Calculated properties

[hybrid DFT (HSE06)] vanadium on Mo's site beside O on S's site in free-standing monolayer 2H-MoS2 (remark: such sites, shapes and spins missed their lab check): d(V–O) to the nearest neighbour at q = +1 = 1.95 Å, Bader partial charge on the V atom, cell charge +1 = 1.57 e, d(O–V) to the nearest neighbour at q = +1 = 1.95 Å, Bader partial charge on the O atom, cell charge +1 = -1.10 e, total spin moment, charge state 0 = 1 Bohr magnetons, d(V–O) to the nearest neighbour at q = 0 = 1.93 Å
[hybrid DFT (HSE06)] Si2ON2 (Cmc21), vanadium (V, which isn't a vacancy) on Si's site: V–O nearest-neighbour bond length for charge -2 = 1.91 Å, off-centre displacement of the V atom at charge -2 = 0.29 Å